DFT results

Bi(0001) on TiO2(101) (anatase structure) by r2SCAN+rVV10 → equilibrium interfacial distance d0 2.43 angstrom